Computed values

[r²SCAN] HgCuPd2 (I4/mmm): E_f = -0.16 eV per atom
[r²SCAN] Ti4Nd4O9Se5 (P4/mmm): E_f = -2.91 eV per atom
[GGA-PBEsol] ScRh3B2 (P-62m): E_f = -0.69 eV per atom
[r²SCAN] Pd3YbS4 (Pm-3n): E_f = -1.00 eV per atom
[r²SCAN] Be3Pt2Dy (P6/mmm): E_f = -0.78 eV per atom
[r²SCAN+rVV10] NaBa2N (P-3m1): E_f = -0.47 eV per atom
[HSE06+D3] AgSbI4 (C2/m): E_f = -0.30 eV per atom
[r²SCAN+U] CoLiNa2F6 (I4/m): E_f = -2.72 eV per atom
[r²SCAN] Rh2Ba6KAs (P-3m1): E_f = -0.43 eV per atom
[r²SCAN] CdNiCa4 (F-43m): E_f = -0.12 eV per atom
[r²SCAN+U] cubic FeKRb2F6: E_f = -2.95 eV per atom
[r²SCAN] InRh4Ti2Li (P4/mmm): E_f = -0.74 eV per atom